Computed values

Task: estimate the DFT-r2SCAN result for an O atom (bonded to 3 Ga; 2.75 Å from the defect) at interstitial H (charge +1; as a hydroxyl; nearest metals Zn at 2.6 Å, In at 2.6 Å, In at 2.7 Å, Ga at 3.4 Å and Ga at 3.4 Å) in a-InGaZnO4 cooled at a rate of 270 × 10¹² K/s (remark: not checked against measurements; a learned potential made the glass; without the cell's charged background, about 0.2 eV higher per unit of positive charge; with the core hole its sign may differ).
Answer: initial-state oxygen 1s core-electron binding energy minus its mean value in the film without defects -0.34 eV and initial-state O 1s core-level binding energy shift relative to the same atom in the defect-free structure 0.08 eV

Task: estimate the r2SCAN ΔSCF on HSE06 geometries result for an O atom (bonded to 4 Al at 1.89 to 2.02 Å; 2.8 Å into the amorphous Al2O3 from the interface at the Si face (0001) of 4H-SiC) in a stack of Al2O3 on 4H-SiC(0001) (remark: atoms' shifts narrowly missed their lab check; one small model of the interface).
Answer: O 1s chemical shift from the average binding energy in the bulk-like region of the amorphous Al2O3 -0.18 eV

Q: What does LAK on r2SCAN geometries give for an O atom (bonded to 3 In and 1 Zn at 2.07 to 2.35 Å) in amorphous In-Ga-Zn oxide (In:Ga:Zn = 2:1:1) (defect-free, quenched sample 5) (remark: such values missed their lab check; a learned potential made the glass)?
A: The ¹⁷O quadrupolar coupling constant C_Q is -2.55 MHz.

Q: What does rev-vdW-DF2 give for Ni [Fm-3m]?
A: The E_coh per atom is 4.88 eV atom⁻¹.
Experimentally, it has a cohesive energy of 4.44 eV per atom (fcc).

Q: What does DFT-r2SCAN give for Sn replacing Hf complexed with interstitial F in monoclinic HfO2 [P21/c] (in the q = -1 charge state)?
A: The Bader charge on a single O atom at 3.1 Å from the defect centre is -1.30 e, the Bader charge on a single O atom at 3.3 Å from the defect centre is -1.28 e, the Bader charge on a single O atom at 3.4 Å from the defect centre is -1.36 e, the O Bader charge averaged over 2 atoms located 3.6 Å from the center of the defect is -1.31 e, the Bader charge on a single Hf atom at 3.9 Å from the defect centre is 2.67 e and the O Bader charge averaged over 2 atoms located 4.0 Å from the center of the defect is -1.29 e.

Q: What does transition-state theory on optB88-vdW//r2SCAN+rVV10 give for the reaction O-H* + MoO2Cl2 → O-MoO2Cl* + HCl at a full inhibitor layer of butanethiol (bound by BuSH + OH* → C4H9S* + H2O; 3.0 per nm²), less one molecule per cell, on hydroxylated m-ZrO2(-111) with 4.5 bridging OH/nm² (supercell area 1.33 nm², p_gas = 10 Pa) (remark: not checked against measurements; from a constrained structure, not a true saddle; the products lie above the transition state; the separated products may be too high; with estimated vibrations)?
A: The log10 of the site-normalized net reaction rate in s⁻¹ at 250 °C, with competing channels neglected is 0.9, the log10 of the site-normalized net reaction rate in s⁻¹ at 400 °C, with competing channels neglected is 3.7 and the log10 of the site-normalized net reaction rate in s⁻¹ at 550 °C, with competing channels neglected is 3.7.

Q: What does DD-PBE0 on HSE06 geometries give for As replacing Si complexed with interstitial H in α-quartz SiO2 (charge +1, spin 1/2, about C1 symmetry, nucleus: H with 1 O at 0.99 Å, part of the defect, 2.73 Å from the atom with the most spin) (remark: this charge is never the stable one)?
A: The ¹H isotropic hyperfine coupling constant is 6.05 MHz, the axial component b of the ¹H hyperfine tensor (with A∥ = a + 2b) is 10.1 MHz and the N↑ − N↓ in the atom's Voronoi cell is 0.013 electrons.

Q: What does DFT-r2SCAN give for interstitial Si in B4 ZnO?
A: The Bader charge of the Si atom in charge state +4 is 3.30 e.

Task: estimate the rev-vdW-DF2//r2SCAN+rVV10 result for bare Cu(100) following oxygen adsorption, 15.8 × 10¹⁴ cm⁻² O added (surface unit cell of 1.01 nm²) (remark: a rebuilt layer, which a real surface needn't reach; r2SCAN+rVV10 missed its lab check on level shifts; r2SCAN+rVV10's magnetism here may be an artefact).
Answer: Φ 5.86 eV and ΔWF vs. unmodified surface 1.10 eV

Task: estimate the DFT-r2SCAN result for a Zn atom (bonded to 4 O; 3.46 Å from the defect) at an O vacancy holding one H (charge +1; as H on metal; the missing O was bonded to 2 In and 1 Zn; nearest metals Zn at 1.9 Å, In at 1.9 Å, In at 2.1 Å, Zn at 3.4 Å and Zn at 3.5 Å) in In-Zn-O in the amorphous phase (In:Zn at. ratio 1:1) (remark: such values missed their lab check; a learned potential made the glass).
Answer: ⁶⁷Zn NMR quadrupolar coupling parameter C_Q 23.7 MHz and quadrupolar asymmetry parameter ηQ 0.69

Task: estimate the DLPNO-CCSD(T)/CBS//B3LYP-D4 plus ωB97M-V/SMD solvation result for H2O + GeH(OH)(SiH3)2 → GeH(OH)2(SiH3) + SiH4 (in water) (1 molar in pure water, molecules treated as undissociated, explicit solvent omitted) (remark: checked against only a few measurements).
Answer: ΔG at 25 °C -26.7 kJ mol⁻¹

Task: estimate the DFT-PBEsol result for Ga- and Ta-codoped o-Hf0.5Zr0.5O2 (Pca2₁), Ga at 3.12% and Ta at 3.12% of the cation sublattice (at zero stress, single quasirandom Hf15Zr15GaTaO64 supercell without domain walls, tensor axes: 1 long axis, 3 along P (P = 0 in fluorite)) (remark: not checked against measurements).
Answer: piezoelectric strain coefficient d33 -2.2 pm/V, piezoelectric strain coefficient d31 -3.8 pm/V, piezoelectric strain coefficient d32 -2.4 pm/V, piezoelectric strain coefficient d15 -3.6 pm/V, piezoelectric strain coefficient d24 9.3 pm/V and effective piezoelectric coefficient d33,f of a clamped film along c -4.07 pm/V

Q: What does ωB97M-V//ωB97X-D3(BJ) give for the gas-phase DI channel e⁻ + GaOI → 2e⁻ + GaO⁺ + I (remark: not checked against measurements; unsure, as CCSD(T) disagrees)?
A: The 0 K thermochemical threshold energy is 12.18 eV.

Q: What does a collision-limit estimate on ωB97M(2)//PBE0-D3(BJ) give for the gas-phase reaction HfCl3(OiPr) → HfCl3 + OiPr (remark: not checked against measurements)?
A: The upper-bound log10 k(p→∞) at 200 °C, with k in s⁻¹ is -39.9, the upper-bound log10 k(p→∞) at 300 °C, with k in s⁻¹ is -29.7 and the upper-bound log10 k(p→∞) at 400 °C, with k in s⁻¹ is -22.6.

Q: What does r2SCAN+rVV10 give for N2H4 adsorbed on unsupported graphene (molecular adsorption, coverage 0.77 nm⁻²)?
A: The adsorption energy, negative when adsorption is favourable is -0.23 eV.

Q: What does transition-state theory on HSE06-D3(BJ)//r2SCAN+rVV10 give for the reaction OH* + Hacac → acac* + H2O (Hacac = acetylacetone (enol)) on a-TiO2 (4.1 OH/nm²) (supercell area 1.46 nm², p_gas = 10 Pa) (remark: r2SCAN+rVV10 missed its lab check on sticking probabilities; one patch of a glass that a learned potential made; with estimated vibrations)?
A: The log10 of the site-normalized net reaction rate in s⁻¹ at 150 °C, with competing channels neglected is 2.8, the log10 of the site-normalized net reaction rate in s⁻¹ at 250 °C, with competing channels neglected is 2.7, the log10 of the site-normalized net reaction rate in s⁻¹ at 350 °C, with competing channels neglected is 2.5 and the log10 of the site-normalized net reaction rate in s⁻¹ at 450 °C, with competing channels neglected is 2.4.

Q: What does rev-vdW-DF2 on r2SCAN+rVV10 geometries give for one He atom in amorphous SiO2 with one OH group to six Si (modelled as Si36O75H6) (at one cell's bottleneck, in a ring of 11 Si and 11 O atoms, centred 1.54 Å from the nearest atom of the undisturbed glass, closest contact He to H 1.78 Å) (remark: not checked against measurements; the glass is a bond-switching model)?
A: The ETS − E_gas for permeation (TS: highest point of the easiest path through the glass, gas: free-gas reference state) is 0.27 eV and the diffusion activation energy ED (maximum along the most favourable pathway through the glass, measured from the most stable site) is 0.32 eV.

Task: estimate the transition-state theory on optB88-vdW//r2SCAN+rVV10 result for (cyclopentadienyl)tris(dimethylamido)hafnium adsorbed on H/Ru(0001) (θ = 1 ML, fcc hollows) (1.01 nm² surface unit cell) (remark: not checked against measurements; a lower, reacted state exists; another reaction may be faster).
Answer: Arrhenius E_des for intact molecular desorption at 250 °C 1.02 eV, base-10 logarithm of the rate constant for desorption of the intact molecule in s⁻¹ at 150 °C 6.9, base-10 logarithm of the rate constant for desorption of the intact molecule in s⁻¹ at 250 °C 9.3, base-10 logarithm of the rate constant for desorption of the intact molecule in s⁻¹ at 350 °C 10.9 and base-10 logarithm of the rate constant for desorption of the intact molecule in s⁻¹ at 450 °C 12.0

Task: estimate the ωB97M-V/SMD//B3LYP-D4 result for the aqueous cleavage of the Sn-O bond of Sn(OH)3-OGa(OH)2(H2O) (a cluster model of an oxide of In, Ga, Zn or Sn, such as IGZO or ITO) by F⁻ (3 additional explicit water molecules, 1 M etchant, pathway in which the metal first binds the incoming group) (remark: this method missed its lab check; the metal has fewer neighbors than in many solids, so may react far more easily than its film; the metal may hold too few waters; ωB97M-V's barriers on metals are below measured ones; forms with a further bridge, which can be much lower, were left out).
Answer: in vacuo electronic energy contribution to the free energy of activation at 25 °C 73.4 kJ mol⁻¹, continuum solvation contribution to the Gibbs energy of activation at 25 °C -27.5 kJ mol⁻¹, vibrational zero-point term in the activation Gibbs energy at T = 25 °C -0.1 kJ mol⁻¹, thermal enthalpy part of the Gibbs energy barrier at 25 °C -2.2 kJ mol⁻¹ and entropic barrier −TΔS‡ at 25 °C 3.7 kJ mol⁻¹

Task: estimate the r2SCAN ΔSCF result for a Ti atom (bonded to 1 O at 2.05 Å and 5 N at 2.07 to 2.23 Å; in the electrode's outer plane) in a stack of monoclinic HfO2(010) slab contacted on both sides by TiN(001) (remark: atoms' shifts narrowly missed their lab check; one small model of the interface; the stack has a lower, rebuilt form).
Answer: Fermi-level-referenced Ti 2p3/2 binding energy (calibrated with one measured line) 455.61 eV and Ti 2p core-level shift (CLS) with respect to the mean line inside the electrode 0.52 eV

Q: What does r2SCAN+rVV10 with HSE06 band edges give for Ru replacing In in zinc-blende InSb (remark: this method missed its lab check)?
A: The max. stable charge state q is 1 e and the lowest stable charge state is 0.00 e.

Task: estimate the rev-vdW-DF2 result for solid W(C5Me5)(CF3)(CO)3 (CF3 has SMILES F[C-](F)F) (molecular crystal, space group Pna21, 4 formula units per primitive cell).
Answer: average W-C bond distance 2.223 Å, nearest C–H distance between neighboring molecules 2.79 Å, intermolecular d_min(C···C) 3.36 Å and nearest F–H distance between neighboring molecules 2.52 Å

Task: estimate the PBE0-D3(BJ) on r2SCAN+rVV10 geometries result for one CO2 molecule in porous organosilicate glass (SiCOH) with a CH3:Si ratio of 2:3 (Si27C18O45H54 model) (most favorable site in one cell, center to nearest glass atom 2.71 Å before insertion, shortest contact after insertion 2.76 Å for O–H) (remark: not checked against measurements; the glass is a bond-switching model).
Answer: solution energy E_sol (gas-phase reference, negative = bound) -0.40 eV

Q: What does transition-state theory on optB88-vdW//r2SCAN+rVV10 give for the reaction [C2H3O2]* + MoF6 → F* + [C2H3O2]MoF5* at a full inhibitor layer of acetic acid (bound by AcOH + OH* → C2H3O2* + H2O; 5.4 per nm²), less one molecule per cell, on a-Al2O3 (7.2 OH/nm²) (supercell area 1.11 nm², p_gas = 10 Pa) (remark: not checked against measurements; from a constrained structure, not a true saddle; one patch of a glass that a learned potential made; the reference layer relaxed to a lower form; the slab has a lower form; with estimated vibrations)?
A: The decadic logarithm of the rate coefficient in s⁻¹ for reaction out of the adsorbed state at 400 °C is 3.9.